Calculated properties

crystal & space group & method & result \\
\hline
BaSrSn$_2$F$_{12}$ & No. 166 & PET-MAD-S 1.6 (machine-learned potential) & elastic constant C44 17.74 GPa; highest zone-centre vibration of the computed cell 589.9 cm⁻¹; Poisson's ratio (Hill average) 0.345; longitudinal speed of sound in a polycrystal 4.179 km/s; transverse speed of sound in a polycrystal 2.031 km/s; elastic Debye temperature 279.1 K \\
SbH$_4$Br & No. 129 & vdW-DF3-opt2 & elastic constant C44 13.76 GPa; Poisson's ratio (Hill average) 0.281 \\
WRh$_3$Al$_2$ & No. 123 & PET-OMat-S (machine-learned potential) & elastic constant C44 149.4 GPa; Poisson's ratio (Hill average) 0.262; longitudinal speed of sound in a polycrystal 6.030 km/s; transverse speed of sound in a polycrystal 3.425 km/s; elastic Debye temperature 471.1 K \\
Sr2SbBr & I41/amd & PBEsol & elastic constant C44 12.00 GPa; Poisson's ratio (Hill average) 0.240; longitudinal speed of sound in a polycrystal 3.377 km/s; transverse speed of sound in a polycrystal 1.975 km/s; elastic Debye temperature 199.5 K; hole mass (harmonic mean over directions) 0.337 m_e \\
Ag$_4$CuIn$_3$ & No. 156 & SevenNet-0 (machine-learned potential) & elastic constant C44 13.44 GPa; Poisson's ratio (Hill average) 0.440; longitudinal speed of sound in a polycrystal 2.806 km/s; transverse speed of sound in a polycrystal 0.918 km/s; elastic Debye temperature 114.7 K \\
Rb$_4$STe & No. 166 & MACE-MPA-0+D3(BJ) (machine-learned potential) & elastic constant C44 7.14 GPa; Poisson's ratio (Hill average) 0.328; longitudinal speed of sound in a polycrystal 2.708 km/s; transverse speed of sound in a polycrystal 1.370 km/s; elastic Debye temperature 129.5 K \\
TaNbW$_2$ & No. 225 & PBEsol & elastic constant C44 67.41 GPa; Poisson's ratio (Hill average) 0.357; longitudinal speed of sound in a polycrystal 4.747 km/s; transverse speed of sound in a polycrystal 2.236 km/s; elastic Debye temperature 294.3 K \\
Cu$_2$Au$_7$ & No. 162 & EAM (force field) & elastic constant C44 30.48 GPa; highest zone-centre vibration of the computed cell 162.7 cm⁻¹; Poisson's ratio (Hill average) 0.402; longitudinal speed of sound in a polycrystal 3.450 km/s; transverse speed of sound in a polycrystal 1.395 km/s; elastic Debye temperature 186.8 K \\
Zr$_5$Ti$_4$Ir$_4$ & No. 87 & PET-OMat-S (machine-learned potential) & elastic constant C44 48.68 GPa; Poisson's ratio (Hill average) 0.391; longitudinal speed of sound in a polycrystal 4.444 km/s; transverse speed of sound in a polycrystal 1.882 km/s; elastic Debye temperature 237.9 K \\
RhCoCu₂Al₆ & P3m1 & PET-OMat-S (machine-learned potential) & elastic constant C44 63.94 GPa; Poisson's ratio (Hill average) 0.269; longitudinal speed of sound in a polycrystal 6.332 km/s; transverse speed of sound in a polycrystal 3.559 km/s; elastic Debye temperature 480.6 K \\
In3AlO6 & P-6m2 & SevenNet-0 (machine-learned potential) & elastic constant C44 61.40 GPa; Poisson's ratio (Hill average) 0.349; longitudinal speed of sound in a polycrystal 6.154 km/s; transverse speed of sound in a polycrystal 2.962 km/s; elastic Debye temperature 425.3 K \\
RbLiRhF$_6$ & No. 149 & PBEsol & elastic constant C44 13.32 GPa; largest spin moment on one atom 0.589 μB; Poisson's ratio (Hill average) 0.316; longitudinal speed of sound in a polycrystal 3.452 km/s; transverse speed of sound in a polycrystal 1.790 km/s; elastic Debye temperature 235.5 K \\